Computed values

HfS2 (P-3m1) with 4.17% of the Hf sites occupied by Re (6.2×10²⁰ cm⁻³), bulk layered compound, periodic impurities in the neutral charge state, lattice vectors from r2SCAN+rVV10 before doping, SOC off
functional: TASK on r2SCAN+rVV10 geometries
remark: not checked against measurements
total magnetic moment per dopant: 3 Bohr magnetons
Re local moment: 2.41 Bohr magnetons
magnetic moment on the nearest neighbors of Re: 0.10 Bohr magnetons

4H-SiC (P63mc) with a substitutional Mg concentration of 3.0×10²¹/cm³ (6.25% of Si lattice sites), periodic supercell, dopant charge state q = 0, k site next to 4 C, undoped r2SCAN cell parameters, site point group 3m, SOC not included
functional: LAK on r2SCAN geometries
remark: not checked against measurements; another form is close in energy, and other methods may prefer it
total magnetic moment per dopant: 2 Bohr magnetons
Mg local moment: 0.09 Bohr magnetons
magnetic moment on the nearest neighbors of Mg: 1.00 Bohr magnetons

CdTe (F-43m) with Cu on 6.25% of the Cd sites (9.0×10²⁰ cm⁻³), periodic array of neutral dopants, at the undoped r2SCAN+rVV10 lattice, no spin-orbit coupling
functional: HSE06 on r2SCAN geometries
remark: not checked against measurements; unreliable, as the coarse k-mesh may polarize the carriers falsely
total magnetic moment per dopant: 1 Bohr magnetons
Cu local moment: 0.12 Bohr magnetons
magnetic moment on the nearest neighbors of Cu: 0.36 Bohr magnetons

2H-MoTe2 (P63/mmc) with Br on 2.08% of the Te sites (5.4×10²⁰ cm⁻³), bulk layered crystal, periodic array of neutral dopants, at the undoped r2SCAN+rVV10 lattice, site symmetry m, no spin-orbit coupling
functional: LAK on r2SCAN+rVV10 geometries
remark: not checked against measurements; another form is close in energy, and other methods may prefer it
total magnetic moment per dopant: 1 Bohr magnetons
Br local moment: 0.02 Bohr magnetons
magnetic moment on the nearest neighbors of Br: 1.41 Bohr magnetons

hexagonal SiC (4H, P6₃mc) containing 3.8×10²⁰ Bi atoms/cm³ in place of 0.781% of the C atoms, charge-neutral periodic doping, hexagonal site bonded to 4 silicon atoms, cell fixed to the undoped r2SCAN lattice, dopant site symmetry 3m, no spin-orbit interaction
functional: r2SCAN
remark: not checked against measurements; another form is close in energy, and other methods may prefer it; its carriers are neither clearly free nor bound
total magnetic moment per dopant: 0.45 Bohr magnetons
Bi local moment: 0.00 Bohr magnetons
magnetic moment on the nearest neighbors of Bi: 0.04 Bohr magnetons

C2/m β-Ga2O3 with 4.17% Pb-for-Ga substitution (1.6×10²¹ dopants per cm³), r2SCAN cell dimensions of the dopant-free crystal, periodic neutral dopants on 6-coordinate sites with O ligands, local point group m, spin-orbit effects excluded
functional: HSE06 on r2SCAN geometries
remark: not checked against measurements; another form is close in energy, and other methods may prefer it
total magnetic moment per dopant: 1 Bohr magnetons
Pb local moment: 0.38 Bohr magnetons
magnetic moment on the nearest neighbors of Pb: 0.59 Bohr magnetons

cubic SrTiO3 (Pm-3m) with F/(F+O) = 4.17% (2.1×10²¹ cm⁻³), periodic array of neutral dopants, at the undoped r2SCAN lattice, site symmetry 4/mmm
functional: r2SCAN
remark: not checked against measurements; forms that distort the whole host were lower; the moment in the relaxation may come from a coarse k-mesh
total magnetic moment per dopant: 0.88 Bohr magnetons

Br-doped 2H-MoS2 (P63/mmc) with 1% of S sites substituted (3.7×10²⁰ cm⁻³), bulk layered host, neutral dopants in periodic supercell geometry, lattice held at undoped r2SCAN+rVV10 values, site sym. m, w/o SOC
functional: r2SCAN on r2SCAN+rVV10 geometries
remark: not checked against measurements; another form is close in energy, and other methods may prefer it
total magnetic moment per dopant: 1 Bohr magnetons
Br local moment: 0.06 Bohr magnetons
magnetic moment on the nearest neighbors of Br: 0.81 Bohr magnetons

Si (Fd-3m) with Mg on 3.12% of the Si sites (1.5×10²¹ cm⁻³), periodic array of neutral dopants, at the undoped r2SCAN lattice, site symmetry -43m
functional: r2SCAN
remark: not checked against measurements; the moment in the relaxation may come from a coarse k-mesh
total magnetic moment per dopant: 0.89 Bohr magnetons

In-site-doped InP (F-43m) with 6.1×10²⁰ Ti atoms per cm³ (3.12% of that sublattice), neutral dopant superlattice, lattice fixed at the undoped r2SCAN+rVV10 value, -42m site, without SOC
functional: r2SCAN
remark: not checked against measurements; another form is close in energy, and other methods may prefer it
total magnetic moment per dopant: 1 Bohr magnetons
Ti local moment: 0.80 Bohr magnetons
magnetic moment on the nearest neighbors of Ti: -0.06 Bohr magnetons

3C-SiC (space group F-43m) doped with 1.5×10²¹ cm⁻³ Mn occupying 3.12% of the Si sites, neutral dopants in a periodic supercell, undoped r2SCAN lattice parameters, without SOC
functional: LAK on r2SCAN geometries
remark: not checked against measurements
total magnetic moment per dopant: 3 Bohr magnetons
Mn local moment: 3.04 Bohr magnetons
magnetic moment on the nearest neighbors of Mn: -0.29 Bohr magnetons

InAlP2 (P-4m2) with O on 6.25% of the P sites (1.4×10²¹ cm⁻³), ordered alloy, periodic array of neutral dopants, at the undoped r2SCAN lattice, no spin-orbit coupling
functional: r2SCAN
remark: not checked against measurements
total magnetic moment per dopant: 1 Bohr magnetons
O local moment: 0.08 Bohr magnetons
magnetic moment on the nearest neighbors of O: 0.24 Bohr magnetons

3C-SiC (space group F-43m) doped with 1.5×10²¹ cm⁻³ Mg occupying 3.12% of the Si sites, neutral dopants in a periodic supercell, undoped r2SCAN lattice parameters, without SOC
functional: r2SCAN
remark: not checked against measurements; its carriers are neither clearly free nor bound
total magnetic moment per dopant: 2 Bohr magnetons
Mg local moment: 0.05 Bohr magnetons
magnetic moment on the nearest neighbors of Mg: 0.69 Bohr magnetons

AlAs (F-43m) with C on 6.25% of the Al sites (1.4×10²¹ cm⁻³), periodic array of neutral dopants, at the undoped r2SCAN lattice, no spin-orbit coupling
functional: r2SCAN
remark: not checked against measurements
total magnetic moment per dopant: 0.70 Bohr magnetons
C local moment: 0.10 Bohr magnetons
magnetic moment on the nearest neighbors of C: 0.14 Bohr magnetons